Computed values

We ran PBEsol on HSE06 geometries on the complex formed by a substitutional C impurity at the N site and a substitutional Sc impurity at the Al site in w-AlN (charge 0, spin 1/2, about C3v symmetry, nucleus: Sc with 3 N at 2.04 to 2.05 Å and 1 C at 2.12 Å, part of the defect, 2.12 Å from the atom with the most spin) and found that its site spin magnetisation (Voronoi-cell integration) is 0.133 electrons.